Computed values

Formula	Space group	Method	Longitudinal wave velocity of the polycrystalline aggregate [km s⁻¹]	Shear sound speed (polycrystalline) [km s⁻¹]	Elastic Debye temperature θD [K]
La2Ni2O7	Fd-3m	PET-OMAD-S (machine-learned potential)	5.596	2.649	386.2
monoclinic Cu2Ni4Fe	C2/m, no. 12	PBEsol	5.910	3.076	464.6